Simulation summary

Crystal; Case; Theory; Remark; Excess stress per face along the cell's 5.25 Å edge (positive if tensile) [N/m]; Excess stress per face perpendicular to the cell's 5.25 Å edge (positive if tensile) [N/m]; Magnitude of the shear excess stress per face along the cell's 5.25 Å edge [N/m]
vacuum-separated Hf0.5Zr0.5O2 (011) slab containing 8 cation planes and constructed from the non-centrosymmetric orthorhombic structure (space group Pca2_1); polar axis along c, alternating Hf and Zr planes, clean surfaces labeled by the as-cut polarization; r2SCAN+rVV10; "not checked against measurements; the film left that phase as it relaxed, and what it became depends on the search"; -4.46; 9.63; 0.17